HSE06 predicts that SiTe2 (space group Ibam) has an electronic permittivity of 7.09, a refractive index of 2.66, a birefringence of 0.636, a reflectance below the gap of 0.206 and an electronic polarisability of 16.6 Å³ per formula unit.

HSE06 predicts that K1 Mn1 P1 (space group P4/nmm, No. 129) has an electronic permittivity of 6.35, a refractive index of 2.52, a birefringence of 0.426, a reflectance below the gap of 0.186 and an electronic polarisability of 10.4 Å³ per formula unit.